DFT results

pristine fcc Cu, pulled normal to (320) at 0 K with the lateral lattice held and no shear, in its smallest cell, which allows no slip, tension positive by r²SCAN -> normal stress (at 0% strain) 0.0 GPa, normal stress (at 3% strain) 6.2 GPa, normal stress (at 6% strain) 11.0 GPa, normal stress (at 9% strain) 14.7 GPa, normal stress (at 12% strain) 17.1 GPa, normal stress (at 15% strain) 18.7 GPa
wurtzite aluminum nitride, native N interstitial complexed with Y on the Al site, charge 0, spin 1/2, about Cs symmetry, nucleus: Y with 6 N at 2.16 to 2.86 Å, part of the defect, 2.28 Å from the atom with the most spin by PBEsol on HSE06 geometries (remark: the isotropic part lacks core polarization) -> isotropic ⁸⁹Y hyperfine coupling a 5.09 MHz, axial ⁸⁹Y hyperfine coupling b (A∥ = a + 2b) -6.93 MHz